Calculated properties

clean (110)-oriented In0.5Ga0.5P surface, reaction AsH3(g) → AsH2* + H* (dissociative adsorption; AsH2 goes to the Ga atom and H to the P atom) at two bonded surface atoms (bare Ga and bare P), slab model with a 1.36 nm² lateral cell / r2SCAN+rVV10 (remark: one random arrangement of the alloy) / Bader atomic charge Q(P) of the reacting atom in the transition-state structure: -0.77 e / Bader atomic charge Q(Ga) of the reacting atom in the transition-state structure: 0.85 e / Bader atomic charge Q(As) of the reacting atom in the transition-state structure: 0.32 e / Bader atomic charge Q(H) of the reacting atom in the transition-state structure: 0.03 e
otherwise clean InP(110), reaction C2H5* → H* + C2H4(g) (β-hydride elimination; the group's β H atom goes to a surface P atom that is bonded to its site) at two bonded surface atoms (In-C2H5 and bare P), 1.47 nm² cell / r2SCAN+rVV10 (remark: the reference surface relaxed to a lower form) / Bader atomic charge Q(P) of the reacting atom in the transition-state structure: -0.61 e / Bader atomic charge Q(In) of the reacting atom in the transition-state structure: 0.99 e / Bader atomic charge Q(H) of the reacting atom in the transition-state structure: -0.08 e